ordered BaZr0.75Ti0.25O3 [P4/mmm], P = 2 GPa by TPSS => calculated band gap 2.08 eV
Pb3SnSe3Te [Amm2], -3% equibiaxial strain in (001) by TASK => photon energy at which the absorption coefficient reaches 10 μm⁻¹ 1.694 eV, optical reflectance for 589 nm light 46.43 %, index of refraction at 589 nm 4.992, extinction coefficient κ (λ = 589 nm) 1.171, index of refraction at 193 nm 0.731, extinction coefficient κ (λ = 193 nm) 1.693
Cs2LiCrH6 [P-3m1], no spin by vdW-DF2 (remark: doubtful: it includes the strain energy of another functional's geometry) => energy difference ΔE relative to the ferromagnetically initialised solution 2237 meV per Cr atom
MnOs6Ga6 [Immm] by GGA-PBEsol (remark: doubtful: it relaxed to a cell whose proportions differ from the given one's by over 8%) => V/N 15.5 Å³/atom
ordered SrAuP0.5As0.5 [P-6m2], uniaxially strained by +2.4% along [11-20] by MACE-MPA-0 (machine-learned potential) => V/N 24.6 Å³/atom
MgSc3O [Cmcm] by optB88-vdW (remark: doubtful: it includes the strain energy of another functional's geometry) => total energy with respect to the Pm-3m structure 61.90 meV per atom
MnCoPtAu6 [Cm] by SevenNet-0 (machine-learned potential) => E_form 0.04 eV/atom
Rh4CoNiAl6 [C2/m] by SOGGA11 => calculated band gap 0.00 eV
YSc2Au3 [P4/mmm] by OFR2 => V/N 20.1 Å³/atom
Pt3Cu2 [R-3m] by GGA-PBEsol (remark: without LO-TO splitting) => highest Γ-point phonon frequency 260 cm^-1
Sr3Ga2Se6 [I4/mmm] by MACE-MPA-0 (machine-learned potential) (remark: without LO-TO splitting) => highest Γ-point phonon frequency 273 cm^-1
calcium oxide by rev-vdW-DF2 => calculated band gap 3.61 eV; vs experiment: band gap = 7.09 eV (rock-salt)